monoclinic ZrO2 in P21/c, interstitial N, charge 0, spin 1/2, about C1 symmetry, nucleus: Zr with 7 O at 2.10 to 2.32 Å and 1 N at 2.20 Å, 2.2 Å from the atom with the most spin by DFT-HSE06 (remark: this charge is never the stable one) => e²qQ/h (⁹¹Zr) 17.2 MHz, nuclear quadrupole coupling asymmetry η 0.42, Voronoi atomic spin population ρ -0.003 electrons, site-projected net spin of s character (PAW sphere) -0.001 electrons, integrated d spin density inside the atomic PAW sphere -0.005 electrons